Within GGA-PBE, the (0 0 1) beta-ZrSi surface (5.7 Å thick film) is found to have an average nearest-neighbor distance ⟨dNN⟩ of 2.562 angstrom, a film thickness measured between the outermost atomic centers of 3.950 angstrom and a separation of the closest pair of atoms of 2.426 angstrom.
Within PBE0@PBE, a sheet of PbSe in Cmcm (3 layers) is found to have a computed lowest direct band-gap energy E_dir of 2.072 eV. As measured, bulk PbSe (rocksalt, Fm-3m) has a smallest direct gap of 0.29 eV (300 K, direct).